Al2Ti7O15 (space group P-1)
functional: DFT-HSE06
magnitude of the largest Ti magnetic moment within atomic spheres: 0.64 Bohr magnetons

La4Au (space group I4/m)
functional: DFT-r2SCAN
Re(ε) at 633 nm: -12
imaginary part of the dielectric constant at a wavelength of 633 nm: 23

Cs3Tl3HgBr8 (space group R-3m)
functional: r²SCAN+rVV10
number of electrons in occupied 5p states per Cs atom: 6.0
DOS-weighted average of E − E_VBM over occupied Cs 5p states: -7.12 eV
number of electrons in occupied 6s states per Tl atom: 2.0
DOS-weighted average of E − E_VBM over occupied Tl 6s states: -3.37 eV
number of electrons in occupied 6p states per Tl atom: 0.8
number of electrons in occupied 5d states per Hg atom: 10

YPdCuZn (space group R3m)
functional: DFT-r2SCAN
imaginary part of the interband dielectric function at 3 eV: 8.6
imaginary part of the interband dielectric function at 5 eV: 5.8